When the CH3N(CH3)CH2C(CH3)O* + O* → CH3N(CH3)CH2C(CH2)O* + OH* step on the (111) surface of Cu is calculated with harmonic transition-state theory on r2SCAN+rVV10//rev-vdW-DF2 (remark: the same calculation in rev-vdW-DF2 missed its lab check on barriers), the lg(k_rev/s⁻¹) at 300 °C, site-normalised, unit coverages is 7.0.